Computed values

When CdZn4Se4S [I-4] is calculated with r²SCAN+rVV10, the modulus of rigidity is 27 GPa and the Young's modulus is 71 GPa.